* zirconium tantalum carbide Zr2TaC3 (I4/mmm), F_i: r²SCAN (remark: with one C atom pushed out of its site) excess volume of the cell with one added F atom over the pristine cell 14.7 Å^3
* PtC2O4N3H8Cl2 (P-1): r2SCAN+rVV10 calculated E_g 2.4 eV
* La5Si3O13 (P63/m), (10-10)-oriented surface: r²SCAN VBM depth below vacuum 4.1 eV
* rubidium thallium oxide RbTlO (C2/m): HSE06 calculated minimum direct band gap 2.60 eV